Within DFT (r2SCAN), Nb₃ScMg₄N₈ (space group R3̄m, No. 166) is found to have a reflectance at a wavelength of 450 nm of 34 %, a reflectance at a wavelength of 550 nm of 22 %, a reflectance at a wavelength of 633 nm of 15 % and a reflectance at a wavelength of 650 nm of 13 %.

AgRu₂Y₃ (space group P4/mmm, No. 123) was studied in DFT (r2SCAN), where its atomic volume equals 21 A^3/atom.

Within DFT (r2SCAN), Ba2Ag2Au3 (space group Cmcm) is found to have an Ag-site V_zz of -0.72 ×10²¹ V/m² and an asymmetry parameter η of the Ag EFG tensor of 0.41.

Within r²SCAN+rVV10, La₈As₃PTe₄ (space group R3̄m, No. 166) is found to have an atomic volume of 31 A^3/atom.

Within r²SCAN+U, Fe₃Mn₃Li₄Te₂O₁₆ (space group Cm, No. 8) is found to have an average Bader volume per Li atom of 3.2 Å^3, an average Bader volume per Mn atom of 8.3 Å^3, an average Bader volume per Fe atom of 8.4 Å^3, an average Bader volume per Te atom of 8.9 Å^3 and an average Bader volume per O atom of 13.7 Å^3.

Within DFT (r2SCAN), YScZnAl (space group F-43m) is found to have an average Bader volume per Y atom of 16.9 Å^3, an average Bader volume per Sc atom of 13.3 Å^3, an average Bader volume per Zn atom of 24.5 Å^3 and an average Bader volume per Al atom of 29.4 Å^3.

Within r²SCAN+rVV10, H₁₄SiC₄N₂F₆ (space group P1̄, No. 2) is found to have an electron effective mass at 19° from the normal to the ab plane of 0.99 m0, an electron mass in a direction 23° away from the perpendicular to the b–c plane of 1.7 m0 and an effective mass of electrons at an angle of 8° to the crystallographic b axis of 3.5 m0.

PtZr₆As₂ (space group P6̄2m, No. 189) was studied in DFT (r2SCAN), where its imaginary part of the dielectric constant due to interband transitions at 0.5 eV equals 67, its imaginary part of the dielectric constant due to interband transitions at 0.75 eV equals 41, its imaginary part of the dielectric constant due to interband transitions at 1 eV equals 32, its imaginary part of the dielectric constant due to interband transitions at 1.25 eV equals 33, its imaginary part of the dielectric constant due to interband transitions at 1.5 eV equals 35 and its imaginary part of the dielectric constant due to interband transitions at 2 eV equals 21.